Computed values

Pt2FeAl (space group I4/mmm) by r²SCAN → magnetisation 0.71 T, spin polarisation at Fermi level -37 %
LiMnPu2O8 (space group Cmmm) by r2SCAN+U → magnetisation 0.65 T